Relaxed structures from a DFT study of the reaction Si* + TiF4(g) → [1 Ti in Si's place]* + SiF4(g) at a top Si atom (originally bonded to 4 O) on amorphous SiO2 with 1.4 free OH per nm²

They can include metastable forms and reference structures, such as a clean host or a free molecule. Learned potentials proposed many of the starting structures, and made any amorphous part.

A slab (H8O58Si28Ti), relaxed in r2SCAN+rVV10 with the first 34 atoms held:
95
Lattice="12.0481 0 0 -0.1842 12.0409 0 0 0 30" pbc="T T F"
H 6.495 8.504 6
H 1.397 2.37 6.221
H 5.891 4.253 6.189
H 11.44 11.547 6.235
O 0.269 11.591 6.618
O 0.771 2.226 6.933
O 8.161 3.645 7.092
H 10.633 4.226 7.212
Si 6.606 3.958 7.436
Si 6.571 8.685 7.449
Si 0.771 0.764 7.654
O 7.192 10.182 7.744
H 2.94 4.14 7.884
Si 9.444 3.98 8.027
O 5.941 2.668 8.148
O 7.549 7.546 8.092
O 5.076 8.57 8.086
O 2.237 0.405 8.21
O 6.488 5.182 8.481
O 9.145 0.083 8.704
O 11.695 0.874 8.784
O 9.067 5.368 8.81
O 3.884 10.753 8.875
O 9.703 2.679 8.951
Si 7.654 6.183 8.968
Si 7.948 10.878 9.001
Si 3.326 0.06 9.346
Si 10.2 1.178 9.301
Si 4.285 9.267 9.312
O 8.806 9.659 9.647
O 2.968 8.441 9.835
O 6.863 11.426 10.101
O 5.329 9.28 10.562
O 2.308 11.819 10.685
Si 2.983 4.296 9.358
O 3.068 5.889 9.525
O 4.481 1.142 9.649
Si 5.341 2.502 9.632
O 4.342 3.699 10.006
O 1.752 3.649 10.214
O 7.367 6.412 10.545
O 6.602 2.612 10.635
Si 2.859 7.042 10.608
O 10.458 1.08 10.872
O 1.409 6.811 11.288
Si 9.11 9.509 11.279
O 9.157 3.238 11.552
O 4.099 7.119 11.665
O 10.529 10.136 11.737
Si 7.071 11.609 11.683
Si 7.727 2.503 11.762
Si 1.363 3.338 11.772
O 8.996 7.976 11.79
O 8.119 0.923 11.893
Si 10.456 2.303 11.925
O 11.802 3.176 11.867
Si 7.711 6.996 12.011
Si 5.039 8.424 11.95
O 7.955 10.324 12.083
Si 2.026 0.298 12.161
O 2.073 1.939 12.231
O 6.441 7.878 12.543
O 0.317 11.893 12.497
O 5.787 11.895 12.636
O 1.769 4.643 12.69
Si 1.195 6.189 12.779
O 4.298 9.392 12.996
Si 11.335 10.747 13.02
O 7.977 5.857 13.131
O 7.173 2.963 13.179
O 2.84 11.66 13.25
O 10.234 1.606 13.345
O 11.722 6.13 13.348
O 0.212 9.549 13.599
O 1.925 7.327 13.709
Si 3.617 10.45 14.013
O 10.237 11.336 14.125
Si 9.312 0.534 14.204
Si 6.254 0.047 14.27
O 7.687 11.702 14.321
Si 1.232 8.616 14.472
Si 7.44 2.626 14.747
Si 7.987 5.653 14.769
H 6.585 7.375 14.929
O 2.501 9.597 14.878
O 4.866 11.139 14.865
O 6.194 1.538 14.969
Ti 11.294 6.357 15.111
O 8.767 1.768 15.201
O 9.497 6.067 15.243
O 7.608 4.139 15.318
O 6.871 6.613 15.439
O 0.223 7.894 15.543
O 0.051 5.033 16.003
H 11.731 4.158 16.167

A slab (H8O58Si28Ti), relaxed in r2SCAN+rVV10 with the first 34 atoms held:
95
Lattice="12.0481 0 0 -0.1842 12.0409 0 0 0 30" pbc="T T F"
H 6.495 8.504 6
H 1.397 2.37 6.221
H 5.891 4.253 6.189
H 11.44 11.547 6.235
O 0.269 11.591 6.618
O 0.771 2.226 6.933
O 8.161 3.645 7.092
H 10.633 4.226 7.212
Si 6.606 3.958 7.436
Si 6.571 8.685 7.449
Si 0.771 0.764 7.654
O 7.192 10.182 7.744
H 2.94 4.14 7.884
Si 9.444 3.98 8.027
O 5.941 2.668 8.148
O 7.549 7.546 8.092
O 5.076 8.57 8.086
O 2.237 0.405 8.21
O 6.488 5.182 8.481
O 9.145 0.083 8.704
O 11.695 0.874 8.784
O 9.067 5.368 8.81
O 3.884 10.753 8.875
O 9.703 2.679 8.951
Si 7.654 6.183 8.968
Si 7.948 10.878 9.001
Si 3.326 0.06 9.346
Si 10.2 1.178 9.301
Si 4.285 9.267 9.312
O 8.806 9.659 9.647
O 2.968 8.441 9.835
O 6.863 11.426 10.101
O 5.329 9.28 10.562
O 2.308 11.819 10.685
Si 2.983 4.295 9.357
O 3.07 5.888 9.519
O 4.481 1.142 9.649
Si 5.341 2.501 9.632
O 4.341 3.698 10.007
O 1.751 3.653 10.217
O 6.601 2.613 10.634
O 7.385 6.397 10.553
Si 2.866 7.041 10.602
O 10.456 1.079 10.872
O 1.411 6.811 11.279
Si 9.112 9.504 11.278
O 9.156 3.236 11.556
O 4.097 7.115 11.664
O 10.532 10.132 11.732
Si 7.073 11.604 11.683
Si 7.725 2.501 11.762
Si 1.36 3.333 11.772
O 9.003 7.973 11.793
O 8.114 0.922 11.896
Si 10.454 2.299 11.928
O 11.8 3.173 11.868
Si 5.041 8.421 11.95
Si 7.71 7 12.021
O 7.963 10.326 12.082
Si 2.025 0.295 12.162
O 2.073 1.937 12.233
O 6.445 7.889 12.514
O 0.316 11.889 12.496
O 5.787 11.884 12.636
O 1.766 4.64 12.695
Si 1.197 6.189 12.763
O 4.281 9.39 12.982
Si 11.332 10.744 13.016
O 7.17 2.964 13.178
O 7.972 5.874 13.162
O 10.232 1.595 13.343
O 11.721 6.14 13.33
O 2.834 11.659 13.255
O 0.212 9.543 13.594
O 1.926 7.314 13.711
Si 3.616 10.444 14.008
O 10.237 11.327 14.126
Si 9.311 0.527 14.204
Si 6.254 0.033 14.269
O 7.687 11.693 14.324
Si 1.231 8.613 14.462
Si 7.436 2.614 14.742
Si 8.012 5.639 14.785
O 2.499 9.588 14.879
O 4.861 11.131 14.866
O 6.189 1.527 14.966
Ti 11.319 6.331 15.097
O 8.761 1.761 15.196
O 7.579 4.128 15.326
O 9.527 6.003 15.273
O 6.938 6.681 15.409
O 0.222 7.882 15.532
O 0.106 5.006 15.962
H 1.044 4.933 16.157
H 6.685 6.568 16.325
